Computed values

Crystal; Symmetry; System; Functional; Lattice parameter along the a axis [Å]; b [Å]; c [Å]; Crystal density [g/cc]; Average nearest-neighbour interatomic distance [Å]; Shortest bond length from Zn to its first coordination sphere [Å]
Zn2MgO3; Cm; (100)-plane biaxial strain: +3.6%; r2SCAN; 11.40; 3.374; 7.918; 4.602; 1.990; 1.988